Simulation summary

Sr3Ca3Ga4P8 (C2) was studied in TPSSh (remark: doubtful: it includes the strain energy of another functional's geometry), where its formation energy referenced to the C2/c phases of Sr3Ga2P4 and Ca3Ga2P4 equals 6.8 meV per atom.
Within LDA, SrCa5Ga4P8 (C2) (remark: doubtful: it includes the strain energy of another functional's geometry) is found to have a formation energy referenced to the C2/c phases of Sr3Ga2P4 and Ca3Ga2P4 of 15.96 meV per atom.
Within r2SCAN+D3(BJ), Sr2CaGa2P4 (P1) (remark: doubtful: it includes the strain energy of another functional's geometry) is found to have a formation energy referenced to the C2/c phases of Sr3Ga2P4 and Ca3Ga2P4 of 1.332 meV per atom.